DFT results

1. (101) tetragonal Co2B surface (I4/mcm), 8.0-Å-thick slab: DFT-PBEsol surface energy 3.1 J/m²
2. (11-20) rhombohedral CuAlTe2 surface (R-3m), 6.0-Å-thick slab: PET-MAD-S 1.6 (machine-learned potential) surface energy 0.6 J/m²